amorphous ZrO2, Ir on Zr's site by HSE06 (remark: this method failed its lab check; a learned potential made the glass) → standard deviation over sites of the transition level above valence band (+1/0) 0.33 eV, standard deviation over sites of the transition level above valence band (0/-1) 0.36 eV, standard deviation over sites of the transition level above valence band (-1/-2) 0.48 eV, standard deviation over sites of the transition level above valence band (-2/-3) 0.56 eV, standard deviation over sites of the transition level above valence band (+1/-1) 0.27 eV, standard deviation over sites of the transition level above valence band (-1/-3) 0.41 eV
amorphous SiN1.333, Pb-for-Si substitution by HSE06 (remark: this method failed its lab check in oxides; a learned potential made the glass; the carrier often lies away from the defect) → standard deviation over sites of the transition level above valence band (+1/0) 0.17 eV